Calculated properties

Crystal; System; Method; Remark; Result
non-crystalline HfO2 with 6.7 surface OH groups per square nanometer; "reaction Ru(tmm)(CO)3 → Ru(tmm)(CO)2* + CO (Ru(tmm)(CO)3 = tricarbonyl(trimethylenemethane)ruthenium) at a full inhibitor layer of aniline (bound by aniline + OH* → C6H6N* + H2O; 4.2 per nm²), 1.19 nm² slab cell, gas phase at 10 Pa"; transition-state theory on optB88-vdW//r2SCAN+rVV10; "not checked against measurements; a surface atom is drawn up, over an unknown barrier; from a constrained structure, not a true saddle; one patch of a glass that a learned potential made; the final products' energy is unknown; with estimated vibrations"; "base-10 logarithm of the per-site net rate in s⁻¹ at 150 °C, assuming no competing reactions -33.4; base-10 logarithm of the per-site net rate in s⁻¹ at 250 °C, assuming no competing reactions -27.1; base-10 logarithm of the per-site net rate in s⁻¹ at 350 °C, assuming no competing reactions -22.8"
gaseous GaCl(OCH2CF3); name: chloro(2,2,2-trifluoroethoxo)gallium; ωB97M-V//ωB97X-D3(BJ); not checked against measurements; EA_ad 3.18 eV
an isolated pair of neutral Sb and I atoms; lowest electronic state found, spin-unrestricted; scalar-relativistic r2SCAN; -; "net number of unpaired electrons at 0.9 Å 2; net number of unpaired electrons at 1 Å 2; net number of unpaired electrons at 1.1 Å 2; net number of unpaired electrons at 1.2 Å 2; net number of unpaired electrons at 1.3 Å 2; net number of unpaired electrons at 1.4 Å 2"
bare TiN(100); reaction Ru(tmm)(CO)3 → Ru(tmm)(CO)2* + CO* (Ru(tmm)(CO)3 = tricarbonyl(trimethylenemethane)ruthenium), 1.16 nm² cell; RPBE//r2SCAN+rVV10; not checked against measurements; reaction energy from the separated reactants to the adsorbed products, with the surface annealed 0.81 eV
amorphous 3:1:1 indium-gallium-zinc oxide; "O atom (bonded to 2 In, 1 Ga and 1 Zn; 3.27 Å from the defect) at interstitial H (charge +1; as a hydroxyl; nearest metals Ga at 2.6 Å, In at 2.6 Å, In at 2.6 Å, In at 3.0 Å and Zn at 3.2 Å)"; LAK on r2SCAN geometries; "such values missed their lab check; a learned potential made the glass"; ¹⁷O C_Q -2.08 MHz
AbA/BcB/CaC-stacked 3-layer MoSe2; site letters run upward through the stack, cations lowercase and anions uppercase; rev-vdW-DF2; not checked against measurements; calculated band gap 1.01 eV
zinc blende boron monophosphide; Co at the B position, +1 charge state with 1 unpaired e⁻, excluding scattering by free carriers; r2SCAN + T-matrix and Boltzmann transport; "this method missed its lab check on dopants that give free carriers; leaves out scattering by the defect's spin or reorientation; rough, as it's largely extrapolated to long waves; rough, as its spin state depends on the k-points"; k_L (300 K, defect conc. 1e21 cm⁻³) 27.2 W/mK
c-elemental silicon; complex of an interstitial O atom and substitutional Au, charge -1, Cs symmetry, atom: the defect's O, with 2 Si as neighbours; DFT-r2SCAN; -; Si-O-Si angle 167 °
a single Re adatom on Re(0001); -; r2SCAN+rVV10; -; "nearest-neighbour distance to Re at the preferred adsorption site 2.39 Å; adatom z coordinate at its ground-state site, with the clean surface's topmost atom at z = 0 1.84 Å; Bader partial charge at the energetically preferred site -0.18 e; absolute Hirshfeld spin moment of the adatom at its most stable site 0.00 Bohr magnetons; energy of the hcp hollow relative to the fcc hollow -0.375 eV"
amorphous InGaZnO4 (cooled at 3 K/ps); "Ga atom (with a share of the trapped electrons; neighbours O at 1.88, 1.93 and 1.96 Å; nearest metal Zn at 2.66 Å; 1.68 Å from the defect) at an O vacancy (charge 0; the missing O was bonded to 1 Ga and 2 Zn; nearest metals Zn at 1.5 Å, Ga at 1.7 Å, Zn at 1.9 Å, Zn at 3.2 Å and Zn at 3.5 Å)"; HSE06 on r2SCAN geometries; "such values missed their lab check; a learned potential made the glass"; "⁷¹Ga QCC (C_Q) -23.3 MHz; quadrupolar asymmetry parameter η_Q 0.47"
SiOCH, modeled as methylated amorphous SiO2 with 2.8 Si-CH3 and 1.4 OH per nm²; "reaction O-H* + Ru(dmpd)2 → O-Ru(dmpd)* + Hdmpd (Ru(dmpd)2 = bis(2,4-dimethylpentadienyl)ruthenium) at a full inhibitor layer of bis(dimethylamino)dimethylsilane (bound by SiMe2(NMe2)2 + H* → SiC4H12N* + C2H7N; 0.7 per nm²), 1.45 nm² slab cell, gas phase at 10 Pa"; transition-state theory on r2SCAN+rVV10; "not checked against measurements; a higher saddle may lie on the way; from a constrained structure, not a true saddle; one patch of a glass that a learned potential made; the slab may have a lower form; the true top may be higher; with estimated vibrations"; "base-10 logarithm of the per-site net rate in s⁻¹ at 150 °C, assuming no competing reactions -26.8; base-10 logarithm of the per-site net rate in s⁻¹ at 250 °C, assuming no competing reactions -21.8; base-10 logarithm of the per-site net rate in s⁻¹ at 350 °C, assuming no competing reactions -18.4"
bixbyite yttrium(III) oxide; interstitial Mg diffusion, path: the lowest for long-range travel, charge +2; DFT-HSE06; "a rival form or path lies close; not checked against measurements"; "migration volume (positive if pressure raises the barrier) -0.4 Å³; dE_m/dε for in-plane biaxial strain, (001) plane (ε > 0 in tension, min. over orientations) -24 meV/%; strain derivative of the migration barrier for biaxial strain in the (001) plane (tensile positive), maximum over orientations 28 meV/%; lower limit over orientations of the slope of hopping barrier versus tensile strain, uniaxial loading along [110] -53 meV/%; maximum strain derivative of the migration barrier over orientations, uniaxial stress along [110] (tensile strain positive) 68 meV/%"
V_O–H complex near the a-SiO2/a-InGaZnO4 interface, model 2; distance from interface 1 into the amorphous SiO2: 1.7 Å; HISS; "one site in one model; a metastable level in HSE06; the passivant doesn't stay bonded at the defect; a nearby site is lower; a lower state of another sort isn't counted; includes a wider rearrangement of the stack; its depth differs with its charge; the same calculation in HSE06 missed its lab check"; thermodynamic transition level ε(+1/-1) relative to the valence band maximum of amorphous InGaZnO4 3.01 eV
wz-Al0.83Sc0.17N with a cation-site Y concentration of 8.33%; zero stress, single Al36Sc8Y4N48 SQS, homogeneous polarization switching via the nonpolar h-BN-like phase; DFT-PBEsol; -; P_sp (half the switching charge along c) 113.5 μC cm⁻²
tantalum vacancy on the (11-20)-oriented surface of C40-structured TaSi2 terminated by both Si and Ta atoms; lowest-energy termination, no surface reconstruction; RPBE + transition-state theory with r2SCAN vibrations; "the same calculation in r2SCAN missed its lab check on pure metals' adatoms; a lower path may exist; a lower form of the defect may exist; this ideal face wouldn't be stable in equilibrium"; log₁₀(D_∥ / cm² s⁻¹) of the defect at 300 °C, parallel to [001] -31.5
aqueous [Pb(C4H4O6)(H2O)2]; "square pyramidal, singlet, ligand bound by 1 alcohol OH and 2 carboxyl O, protonated at alcohol O and coordinated alcohol O; ligand, in any protonation state: L-tartrate"; B3LYP-D4/C-PCM with 12 explicit outer waters; -; "avg. d(Pb–O_carboxyl) 2.465 Å; mean bond length from Pb to the ligand's alcohol OH 2.583 Å; mean Pb–O(H2O) bond length 2.659 Å; number of hydrogen bonds donated to outer-sphere water molecules 4; hydrogen-bond number N_HB (donor: outer waters, acceptor: solute) 9"
amorphous In-Ga-Zn oxide (In:Ga:Zn = 4:2:3); "O atom (bonded to 1 In and 2 Ga; 3.83 Å from the defect) at an O vacancy holding two H (charge +2; as one H on metal and a hydroxyl; the missing O was bonded to 3 In and 1 Zn; nearest metals In at 2.0 Å, Zn at 2.1 Å, In at 2.3 Å, In at 2.7 Å and Ga at 3.1 Å)"; DFT-r2SCAN; "not checked against measurements; a learned potential made the glass; without the cell's charged background, about 0.2 eV higher per unit of positive charge; with the core hole its sign may differ"; "initial-state chemical shift of the O 1s binding energy from its mean in the defect-free film 0.71 eV; O 1s binding energy shift in the initial-state approximation, relative to the same atom without the defect 0.35 eV"
regular Si-Si bond with added 2 H near the interface of nitrided SiO2 on Si(001); 1.2 Å from interface 1 on the Si side; HISS; "one site in one model; not checked against measurements"; passivation energy E_pass vs. molecular H2 (E_F = E_v + E_g/2 of Si, exothermic if negative) -0.34 eV
gaseous Al(C2H5)2Br; 10 Pa in 100 Pa N2; unimolecular rate theory on ωB97M(2)//PBE0-D3(BJ); the same calculation in ωB97M-V missed its lab check on main-group rates; "decadic logarithm of the overall unimolecular decomposition rate by single-step reactions, in s⁻¹, at 100 °C -7.7; decadic logarithm of the overall unimolecular decomposition rate by single-step reactions, in s⁻¹, at 200 °C -3.3; decadic logarithm of the overall unimolecular decomposition rate by single-step reactions, in s⁻¹, at 300 °C -0.5; decadic logarithm of the overall unimolecular decomposition rate by single-step reactions, in s⁻¹, at 400 °C 1.6; temperature at which the total single-step unimolecular decomposition rate constant reaches 0.01 s⁻¹ 240 °C"
amorphous InGaO_x (In/Ga = 1/1); O atom (bonded to 3 In at 2.03 to 2.11 Å), pristine, quenched model 4; HSE06 on r2SCAN geometries; "such values missed their lab check; a learned potential made the glass"; ¹⁷O C_Q 5.82 MHz
hexagonal lanthanum(III) oxide; Al at the La position, charge 0, C3 but nearly C3v symmetry, local vibrational mode: the 2nd highest of 3, mostly of atoms other than the defect's Al; HSE06 at r2SCAN's lattice; its lab check passed, but had no case like this; vibrational frequency in the harmonic approximation 664 1/cm
wz-ZnO with a cation-site Mg concentration of 16.7%; (0001) film, ε_xx = ε_yy = +2%, single SQS cell (Zn40Mg8O48); DFT (LDA); not checked against measurements; "a-axis lattice parameter 3.259 Å; c 5.022 Å"
cyclo[C(CH2CH3)CH2CH2CH2CH2CH] adsorbed on Ru(0001); -; r2SCAN+rVV10//rev-vdW-DF2; the same calculation in rev-vdW-DF2 missed its lab check on binding energies; "Gibbs free energy change on adsorption (harmonic) at 200 °C and 10 Pa -0.64 eV; Gibbs free energy change on adsorption (harmonic) at 300 °C and 10 Pa -0.35 eV; Gibbs free energy change on adsorption (harmonic) at 400 °C and 10 Pa -0.07 eV"
Mo(OH)Cl* dissociation to MoCl* + OH* on β-Mo2N(001) (Mo/N termination); -; harmonic transition-state theory on RPBE//rev-vdW-DF2; -; "log10 k_fwd (s⁻¹) at 200 °C 4.7; log10 k_fwd (s⁻¹) at 300 °C 6.3; log10 k_fwd (s⁻¹) at 400 °C 7.5; log10(k_rev/s⁻¹) at 300 °C, per site at unit coverages 10.4"